We ran DFT-r2SCAN on Sc5In2N7 (C2/m, No. 12) ((001)-plane biaxial strain: -2.25%) and found that its average in-plane stress (σ_xx + σ_yy)/2 (tensile > 0) is -11.01 GPa.
When Ga3AsSb2 (I-4m2, No. 119) ((001)-plane biaxial strain: +1.5%) is calculated with LAK, the average in-plane stress (σ_xx + σ_yy)/2 (tensile > 0) is 1.480 GPa.